First-principles data

Task: estimate the DFT-r2SCAN result for Fe₂LaSi in R3̄m, rhombohedral (remark: metallic, and in good metals electrons carry most of the heat).
Answer: Pugh's ductility index (B/G) 2.34, speed of longitudinal sound waves 4.95 km/s, shear-wave speed cs 2.58 km/s, average acoustic velocity 2.89 km/s, TD 323 K and minimum lattice thermal conductivity κ_min 0.79 W/m-K